| Formula | Symmetry | Case | Method | Remark | Result |
|---|---|---|---|---|---|
| zinc metastannate (ZnSnO3) | R32 | - | LDA | - | ΔE_f -1.81 eV per atom |
| ordered Cd0.8Zn0.2Se | Cm | - | PW91 | - | ΔE_f -0.64 eV per atom |
| TaWGe2Si2 | Amm2 | (010)-oriented surface, 4.6 Å film | PBEsol | - | electron work function 4.52 eV |
| ScInN2 | P3m1 | (11-20) surface, 3.5 Å film | PW91 | doubtful: it includes the strain energy of another functional's geometry | E_surf 1.31 J/m2 |
| ordered ZnS0.8Te0.2 | I-4m2 | - | PBE | - | calculated smallest valence-to-conduction band gap at the same k-point 1.221 eV |
| antimony phosphate (SbPO4) | P21/m | - | HSE06@PBE | - | calculated smallest valence-to-conduction band gap at the same k-point 5.875 eV |
| ordered Cd0.5Hg0.5Se | Pmn21 | (110)-oriented surface, 11.4 Å film | r2SCAN | - | E_surf 0.25 J/m2 |
| CuInPI | R3m | (11-20) surface, 10.3 Å film | PBE | - | ionisation energy 4.87 eV |
| GeSiC | C2/m | (010)-oriented surface, 5.1 Å film | LDA | - | density of states within about 0.2 eV of the Fermi energy 0.421 states/eV per atom |
| HfZrO4 | Pc | (010) surface, 15.1 Å film | PBEsol | - | E_vac − E_CBM 3.61 eV |
| MgZn5O6 | P3m1 | nitrogen-on-oxygen substitution (N_O) (site 5 of 6), 16.7% N | PBE0 | doubtful | net spin magnetic moment per cell 0.280 μB; maximum spin magnetic moment on a single atom 0.210 μB |
| ZrTiP2Cl2 | - | sheet | HSEsol | doubtful | ionisation energy 7.02 eV |